| compound | space group | method | C11 [GPa] | C12 [GPa] | C13 [GPa] | C33 [GPa] | C44 [GPa] | C14 [GPa] |
|---|---|---|---|---|---|---|---|---|
| BaSi₄O₉ | P321, #150 | r²SCAN | 218 | 71.7 | 71.5 | 228 | 75.4 | -4.9 |